4H-SiC, complex formed by a P substitutional on C and a Be substitutional on Si, 4H polytype, charge 0, spin 1/2, on the hexagonal site of Si and the quasi-cubic site of C, about C1 symmetry
functional: r2SCAN on HSE06 geometries
net spin on all the Be atoms: 0.05 electrons
net spin on all the C atoms: 0.65 electrons
net spin on all the P atoms: 0.22 electrons
net spin on all the Si atoms: 0.08 electrons